First-principles data

1. tugtupite (AlBeNa₄Si₄O₁₂Cl): r²SCAN largest longitudinal e 0.22 C/m², largest longitudinal d 2.7 pC/N, largest shear d 5.7 pC/N, size of hydrostatic d 0.0 pC/N, largest longitudinal g 62.1 mV m/N, largest thickness coupling k2 1.0 %
2. MgS (R3m): r²SCAN largest longitudinal e 0.51 C/m², largest longitudinal d 9.3 pC/N, largest shear d 13.2 pC/N, size of hydrostatic d 0.6 pC/N, largest longitudinal g 144 mV m/N, largest thickness coupling k2 4.7 %
3. ordered CdTe₀.₇₅Se₀.₂₅ (R3m): r2SCAN+rVV10 and r2SCAN largest longitudinal e 0.16 C/m², largest longitudinal d 3.6 pC/N, largest shear d 5.8 pC/N, size of hydrostatic d 0.5 pC/N, largest longitudinal g 38.6 mV m/N, largest thickness coupling k2 0.4 %
4. CeSiBO₅ (P3₁): r2SCAN+U and HSE06 largest longitudinal e 0.29 C/m², largest longitudinal d 1.8 pC/N, largest shear d 3.3 pC/N, size of hydrostatic d 1.0 pC/N, largest longitudinal g 19.3 mV m/N, largest thickness coupling k2 0.4 %
5. KSbP₂Se₆ (P2₁): r2SCAN+rVV10 and r2SCAN largest longitudinal e 0.38 C/m², largest longitudinal d 19.9 pC/N, largest shear d 20.5 pC/N, size of hydrostatic d 16.4 pC/N, largest longitudinal g 198 mV m/N, largest thickness coupling k2 6.5 %
6. RhSbS (P213): r²SCAN largest longitudinal e 0.13 C/m², largest longitudinal d 0.9 pC/N, largest shear d 1.6 pC/N, size of hydrostatic d 0.0 pC/N, largest longitudinal g 4.7 mV m/N, largest thickness coupling k2 0.0 %
7. NiMgP₂O₇ (C2): PBEsol+U largest longitudinal e 0.27 C/m², largest longitudinal d 3.5 pC/N, largest shear d 9.5 pC/N, size of hydrostatic d 0.6 pC/N, largest longitudinal g 41.3 mV m/N, largest thickness coupling k2 0.4 %
8. Ag2SiTe3 (Cmc21): r2SCAN+rVV10 and r2SCAN largest longitudinal e 0.13 C/m², largest longitudinal d 3.1 pC/N, largest shear d 5.3 pC/N, size of hydrostatic d 1.7 pC/N, largest longitudinal g 29.0 mV m/N, largest thickness coupling k2 0.2 %
9. CoLaSeO₆ (P312): r2SCAN+U largest longitudinal e 0.26 C/m², largest longitudinal d 2.6 pC/N, largest shear d 6.2 pC/N, size of hydrostatic d 0.0 pC/N, largest longitudinal g 19.3 mV m/N, largest thickness coupling k2 0.2 %
10. InAuHf (F-43m): r²SCAN largest longitudinal e 0.24 C/m², largest longitudinal d 1.7 pC/N, largest shear d 3.0 pC/N, size of hydrostatic d 0.0 pC/N, largest longitudinal g 8.8 mV m/N, largest thickness coupling k2 0.1 %
11. PtSiS (Pca2₁): r²SCAN largest longitudinal e 0.31 C/m², largest longitudinal d 1.6 pC/N, largest shear d 3.1 pC/N, size of hydrostatic d 0.4 pC/N, largest longitudinal g 10.1 mV m/N, largest thickness coupling k2 0.2 %
12. AgBaB₃S₆ (Cc): r²SCAN largest longitudinal e 0.12 C/m², largest longitudinal d 6.6 pC/N, largest shear d 10.1 pC/N, size of hydrostatic d 1.1 pC/N, largest longitudinal g 105 mV m/N, largest thickness coupling k2 0.6 %
13. Bi3InTe6 (R3m): r2SCAN+rVV10 and r2SCAN largest longitudinal e 3.04 C/m², size of hydrostatic d 8.0 pC/N, largest longitudinal g 152 mV m/N, largest thickness coupling k2 21.9 %, largest shear thickness coupling k2 39.2 %, largest clamped film e31f 4.72 C/m²
14. Ba2ScO3F (I4mm): r²SCAN largest longitudinal e 1.27 C/m², largest longitudinal d 11.2 pC/N, largest shear d 10.4 pC/N, size of hydrostatic d 5.3 pC/N, largest longitudinal g 90.7 mV m/N, largest thickness coupling k2 9.2 %
15. ordered W₀.₅Mo₀.₅Se₂ (P-6m2): r2SCAN+rVV10 and r2SCAN largest longitudinal e 0.43 C/m², largest longitudinal d 2.9 pC/N, largest shear d 5.9 pC/N, size of hydrostatic d 0.0 pC/N, largest longitudinal g 21.0 mV m/N, largest thickness coupling k2 0.7 %
16. BiMgBa₂Sb (Cmc2₁): r2SCAN+rVV10 and r2SCAN largest longitudinal e 0.54 C/m², largest longitudinal d 28.9 pC/N, largest shear d 39.6 pC/N, size of hydrostatic d 6.4 pC/N, largest longitudinal g 184 mV m/N, largest thickness coupling k2 5.6 %
17. Sr(OH)₂·H₂O (Pmc2₁): r2SCAN+rVV10 and r2SCAN largest longitudinal e 0.20 C/m², largest longitudinal d 6.8 pC/N, largest shear d 16.0 pC/N, size of hydrostatic d 1.0 pC/N, largest longitudinal g 110 mV m/N, largest thickness coupling k2 0.9 %
18. HfRhBi (F-43m): r²SCAN largest longitudinal e 0.44 C/m², largest longitudinal d 3.9 pC/N, largest shear d 6.7 pC/N, size of hydrostatic d 0.0 pC/N, largest longitudinal g 17.5 mV m/N, largest thickness coupling k2 0.4 %
19. CuBa₂Si₂O₇ (P-42₁m): r2SCAN and HSE06 largest longitudinal e 0.14 C/m², largest longitudinal d 1.8 pC/N, largest shear d 5.0 pC/N, size of hydrostatic d 0.0 pC/N, largest longitudinal g 23.2 mV m/N, largest thickness coupling k2 0.1 %
20. MnYO₃ (P6₃cm): r2SCAN+U and HSE06 largest longitudinal e 0.37 C/m², largest longitudinal d 1.6 pC/N, largest shear d 3.9 pC/N, size of hydrostatic d 0.4 pC/N, largest longitudinal g 10.7 mV m/N, largest thickness coupling k2 0.3 %
21. Pr₄NS₃Cl₃ (P6₃mc): r²SCAN largest longitudinal e 0.10 C/m², largest longitudinal d 2.3 pC/N, largest shear d 5.6 pC/N, size of hydrostatic d 0.4 pC/N, largest longitudinal g 17.6 mV m/N, largest thickness coupling k2 0.1 %
22. ordered Cd₀.₅Zn₀.₅Se (Pmn2₁): r2SCAN+rVV10 and r2SCAN largest longitudinal e 0.27 C/m², largest longitudinal d 4.6 pC/N, largest shear d 7.1 pC/N, size of hydrostatic d 0.0 pC/N, largest longitudinal g 51.6 mV m/N, largest thickness coupling k2 0.8 %
23. chalcopyrite ZnGeAs2 (I-42d): r²SCAN largest longitudinal e 0.14 C/m², largest longitudinal d 1.2 pC/N, largest shear d 3.1 pC/N, size of hydrostatic d 0.0 pC/N, largest longitudinal g 9.3 mV m/N, largest thickness coupling k2 0.1 %
24. Ga8O5(BO4)(BO3)3 (Cm): r²SCAN largest longitudinal e 0.44 C/m², largest longitudinal d 2.7 pC/N, largest shear d 3.1 pC/N, size of hydrostatic d 1.2 pC/N, largest longitudinal g 36.7 mV m/N, largest thickness coupling k2 1.2 %
25. half-Heusler IrZrSb: r²SCAN largest longitudinal e 0.29 C/m², largest longitudinal d 1.8 pC/N, largest shear d 3.2 pC/N, size of hydrostatic d 0.0 pC/N, largest longitudinal g 9.9 mV m/N, largest thickness coupling k2 0.2 %
26. AgC₄N₃ (Ima2): r2SCAN+rVV10 and r2SCAN largest longitudinal e 0.60 C/m², size of hydrostatic d 0.8 pC/N
27. GaSrSbO (P6₃mc): r²SCAN largest longitudinal e 0.42 C/m², largest longitudinal d 7.0 pC/N, largest shear d 16.0 pC/N, size of hydrostatic d 3.7 pC/N, largest longitudinal g 59.7 mV m/N, largest thickness coupling k2 1.8 %
28. K₃B₆O₁₀Br (R3m): r²SCAN largest longitudinal e 0.26 C/m², largest longitudinal d 7.2 pC/N, largest shear d 7.8 pC/N, size of hydrostatic d 2.6 pC/N, largest longitudinal g 159 mV m/N, largest thickness coupling k2 2.4 %
29. Cr₂AuAgSe₄ (P-6m2): r2SCAN and PBEsol+U largest longitudinal e 0.03 C/m², largest longitudinal d 0.6 pC/N, largest shear d 1.1 pC/N, size of hydrostatic d 0.0 pC/N, largest longitudinal g 4.9 mV m/N, largest thickness coupling k2 0.0 %
30. LiSi₂N₃ (Cmc2₁): r²SCAN largest longitudinal e 0.83 C/m², largest longitudinal d 2.5 pC/N, largest shear d 3.7 pC/N, size of hydrostatic d 0.1 pC/N, largest longitudinal g 28.7 mV m/N, largest thickness coupling k2 2.0 %
31. GaAuS₂ (Cc): r²SCAN largest longitudinal e 0.44 C/m², largest longitudinal d 6.5 pC/N, largest shear d 11.7 pC/N, size of hydrostatic d 5.9 pC/N, largest longitudinal g 80.2 mV m/N, largest thickness coupling k2 2.4 %
32. ordered Hg₀.₅Zn₀.₅Se (Pmn2₁): r2SCAN+rVV10 and r2SCAN largest longitudinal e 0.28 C/m², largest longitudinal d 5.8 pC/N, largest shear d 13.3 pC/N, size of hydrostatic d 0.8 pC/N, largest longitudinal g 39.7 mV m/N, largest thickness coupling k2 0.6 %